DFT results

atomic fluorine adsorbed as a layer on Ir(111), supercell area of 1.03 nm² by optB88-vdW//rev-vdW-DF2 → mean formation energy per adsorbate (13.6 per nm², against F2(g)) -2.43 eV, mean formation energy per adsorbate (15.5 per nm², against F2(g)) -2.43 eV, mean formation energy per adsorbate (17.4 per nm², against F2(g)) -2.06 eV
CoCp2 adsorbed on dried amorphous SiO2, with strained, exposed Si and 1.4 free OH per nm², molecular adsorbate, areal density 0.69 nm⁻² by r²SCAN+rVV10 (remark: one small patch, and a learned potential made the glass; the surface is metastable, as it has a lower form) → shortest bond from adsorbate C to surface Si 2.06 Å, largest change in Co-C bond length on adsorption 0.195 Å, largest change in C-C bond length on adsorption 0.049 Å, largest change in C-H bond length on adsorption 0.011 Å
H/In2O3(111) (bixbyite, 2.3 atoms nm⁻² adsorbed on the clean surface), 1.78 nm² supercell by RPBE//r²SCAN+rVV10 (remark: electrons probably enter the slab's conduction band, so it's sensitive to the cell and method) → shift of the vacuum level from the unmodified surface (against the potential deep in the slab) -0.78 eV
unpassivated clean GaSb(110) surface, reaction Si (adatom) + Ga (top layer) → Si (top layer) + Ga (adatom) (an adatom's exchange into the top layer), 1.58 nm² supercell by HSE06-D3(BJ)//r²SCAN+rVV10 (remark: not checked against measurements) → activation barrier (from an intermediate) 1.06 eV, reverse barrier 1.52 eV
gaseous InCl3(OMe2)⁺, doublet, cation of: trichloro(dimethyl ether)indium by ωB97X-D3(BJ) → highest Hirshfeld spin population on one Cl atom 0.50, Hirshfeld spin population on the dimethyl ether ligand 0.00
orthorhombic B2Mo2Ni (space group No. 71), r2SCAN-optimized geometry with lattice parameters a < b < c by LAK → ballistic conductance per area (across the (001) plane) 0.430 ×10¹⁵ S/m², ballistic conductance per area (across the (100) plane) 0.433 ×10¹⁵ S/m², ballistic conductance per area (across the (010) plane) 0.449 ×10¹⁵ S/m², ballistic conductance per area (across the (110) plane) 0.451 ×10¹⁵ S/m², ballistic conductance per area (across the (101) plane) 0.431 ×10¹⁵ S/m², ballistic conductance per area (across the (011) plane) 0.446 ×10¹⁵ S/m²
hydroxylated m-HfO2(-111) slab with 2.3 singly coordinated and 2.3 bridge-bonded OH groups per nm² of surface, O atom (bonded to C; accepting an H bond from O; one of 2 alike) of intact adsorbed W(CO)6, coverage 0.76 × 10¹⁴ cm⁻² by r²SCAN ΔSCF on r²SCAN+rVV10 geometries (remark: its lab check passed, but had no case like this; a bond of the surface opens) → core-level O 1s binding energy (from the vacuum level of the adsorbate-free surface, calibrated to one measured line) 538.32 eV, core-level O 1s binding-energy shift (relative to the substrate's own line) 3.12 eV, initial-state part of the O 1s shift (relative to the substrate's own line) 2.63 eV, final-state (screening) part of the O 1s shift (relative to the substrate's own line) 0.49 eV
Cu(111) (clean surface), reaction CoCp2 → C10H9Co* + H* (by C-H scission; CoCp2 = bis(cyclopentadienyl)cobalt) at a full inhibitor layer of butanethiol (bound by BuSH → C4H9S* + ½ H2; 6.1 per nm²), less one molecule per cell,, surface cell area 1.48 nm² by r²SCAN+rVV10 → Bader charge of the reacting Cu atom at the transition state 0.17 e, Bader charge of the reacting C atom at the transition state -0.26 e, Bader charge of the reacting H atom at the transition state -0.04 e